DFT results

| Compound | Case | Theory | Remark | Segregation energy from the sixth atomic layer to the top atomic layer, with that site's Cl gone to the gas as ½ Cl2 (negative if favourable) [eV] |
|---|---|---|---|---|
| Cl-covered Ge(110) | neutral Al atom on Ge's site, 1.36 nm² cell | HSE06-D3(BJ)//r2SCAN+rVV10 | r2SCAN+rVV10 missed its lab check; includes a rearrangement of the surface; includes the strain of a crowded layer | 0.95 |